tellurium dioxide in #46; r2SCAN meta-GGA; first-order pressure coefficient of the electronic gap: -54.4 meV/GPa; calculated bandgap volume deformation potential α_V: 1.57 eV; calculated direct-gap volume deformation potential a_V: 1.49 eV; B: 28.9 GPa [experiment: TeO2 (P41212): bulk modulus = 46 GPa]
La₆GeSi₂Br₃ in #12; r2SCAN+rVV10; plasma energy ħω_p: 3.32 eV; √⟨v_F²⟩: 5.29 ×10⁵ m/s; ρλ: 24.6 ×10⁻¹⁶ Ω m²; lowest Drude plasma frequency: 2.81 eV; maximum plasma energy ħω_p: 3.64 eV; figure of merit ρλ along the optimal transport axis: 21.2 ×10⁻¹⁶ Ω m²